Computed values

compound & system & method & remark & ferroelectric switching barrier [meV per formula unit] \\
\hline
wurtzite GaN with La on 25% of the cation sites & stress-free, one quasi-random Ga36La12N48 cell, lowest unconstrained path found for polarization reversal in 48 formula units & r2SCAN+rVV10 & not checked against measurements & 55.8 \\